DFT results

| crystal | symmetry | case | functional | remark | result |
|---|---|---|---|---|---|
| Heusler TiFe₂Ga | - | (001)-plane biaxial strain: -1.5% | r2SCAN | doubtful: the cells may differ in a second way, such as a distortion that only some of them made, so their differences needn't come from the stated change | density of states within about 0.2 eV of the Fermi energy 0.744 states/eV per atom |
| Ti2Co3Cu | R-3m | - | LAK | - | density of states within about 0.2 eV of the Fermi energy 1.099 states/eV per atom; spin polarization near the Fermi level 39.94 %; largest atomic spin magnetic moment 1.733 Bohr magnetons |
| Sc-Ta compound ScTa₅ | P-62m | at a pressure of 1 GPa | LDA | - | density of states within about 0.2 eV of the Fermi energy 1.268 states/eV per atom |
| Co-Pd-Pt compound Co₃Pd₂Pt₃ | P3m1 | - | PBEsol | - | density of states within about 0.2 eV of the Fermi energy 1.052 states/eV per atom; spin polarization near the Fermi level -59.15 %; largest atomic spin magnetic moment 1.969 Bohr magnetons; MCA energy (positive for easy-axis anisotropy) 0.639 meV atom⁻¹; uniaxial magnetocrystalline anisotropy constant K_u (positive for easy axis) 7.596 MJ/m³; orbital magnetic moment of the most magnetic element 0.079 Bohr magnetons |
| SrPdSi₂ (strontium palladium silicide) | Cmcm | - | HSE06 | - | density of states within about 0.2 eV of the Fermi energy 0.320 states/eV per atom |
| Mn₄NiC₂As | P-6m2 | - | HISS | - | density of states within about 0.2 eV of the Fermi energy 0.361 states/eV per atom; spin polarization near the Fermi level -25.89 %; largest atomic spin magnetic moment 3.043 Bohr magnetons |
| Co6CuAg | Pmm2 | at 5 GPa | PBEsol | - | density of states within about 0.2 eV of the Fermi energy 0.984 states/eV per atom; spin polarization near the Fermi level -68.88 %; largest atomic spin magnetic moment 1.752 Bohr magnetons |
| Hf-Pt-Zn compound HfPt₃Zn₂ | P4/mmm | - | PBEsol | - | density of states within about 0.2 eV of the Fermi energy 0.465 states/eV per atom |
| BaCu₂Si (barium copper silicide) | R3m | - | PBEsol+D3(BJ) | - | density of states within about 0.2 eV of the Fermi energy 0.497 states/eV per atom; average band velocity magnitude at E_F 4.662 10⁵ m/s |
| La-Ag-Pb compound LaAgPb | P6₃mc | - | OFR2 | - | density of states within about 0.2 eV of the Fermi energy 0.187 states/eV per atom |
| Cr-Mn-Ru compound Cr₄Mn₃Ru | Pmmm | - | r2SCAN | - | density of states within about 0.2 eV of the Fermi energy 1.436 states/eV per atom |
| BaPdZn3 | Pm-3m | at 4 GPa | HSEsol | - | density of states within about 0.2 eV of the Fermi energy 0.348 states/eV per atom |
| PbAl₂SnO₆ (lead aluminum tin oxide) | P4/mmm | in the unit cell of BaAl₂SnO₆ | HSE06 | doubtful: the average over energy may be far from the value at the Fermi level itself, and can even change the other way | density of states within about 0.2 eV of the Fermi energy 0.080 states/eV per atom |
| Ni₄AgSn₂Sb (nickel silver tin antimonide) | I4/mmm | in the unit cell of Ni₄InSn₂Sb | PBEsol | - | density of states within about 0.2 eV of the Fermi energy 0.695 states/eV per atom |
| Ta-Co-Ir-Al compound TaCoIrAl₅ | Pmm2 | - | r2SCAN+rVV10 | - | density of states within about 0.2 eV of the Fermi energy 0.457 states/eV per atom |
| Pt-Au-In-Bi compound PtAu₂InBi | P3m1 | - | HSE06 | - | density of states within about 0.2 eV of the Fermi energy 0.297 states/eV per atom |
| La-Cu-Pb compound LaCuPb | P6₃mc | in the unit cell of DyCuPb | PBEsol | - | density of states within about 0.2 eV of the Fermi energy 0.175 states/eV per atom |
| Sc3TiO | Pm-3m | on the lattice of Sc3SnO | SCAN | - | density of states within about 0.2 eV of the Fermi energy 0.821 states/eV per atom; spin polarization near the Fermi level -35.45 % |
| Cs2NaNbOF5 | I4mm | - | MGGAC | doubtful: the average over energy may be far from the value at the Fermi level itself, and can even change the other way | density of states within about 0.2 eV of the Fermi energy 0.549 states/eV per atom |
| SrY₂S₃ (strontium yttrium sulfide) | Immm | - | HSE06 | - | density of states within about 0.2 eV of the Fermi energy 0.296 states/eV per atom |
| Sc-Ir-Ag compound Sc₃Ir₂Ag₃ | P-62m | - | PBEsol | - | density of states within about 0.2 eV of the Fermi energy 0.469 states/eV per atom; G_VRH 46.61 GPa; isotropic Young's modulus in the Voigt–Reuss–Hill (VRH) scheme 123.8 GPa; elastic constant C11 192.3 GPa; elastic constant C12 96.24 GPa; elastic constant C13 90.64 GPa |
| Sr-Mg-Cd compound Sr₂MgCd₃ | Cm | in the unit cell of Sr₂MgAl₃ | LDA | - | density of states within about 0.2 eV of the Fermi energy 0.675 states/eV per atom |
| TiIn₂AlO₆ (titanium indium aluminum oxide) | R3 | (0001)-plane biaxial strain: -2% | LAK | - | density of states within about 0.2 eV of the Fermi energy 0.462 states/eV per atom; spin polarization near the Fermi level 96.62 %; largest atomic spin magnetic moment 0.846 Bohr magnetons |
| Pt-Cu-Ni compound Pt₃CuNi₄ | Pmm2 | - | HSE06 | - | density of states within about 0.2 eV of the Fermi energy 0.324 states/eV per atom; spin polarization near the Fermi level -18.50 %; largest atomic spin magnetic moment 1.334 Bohr magnetons |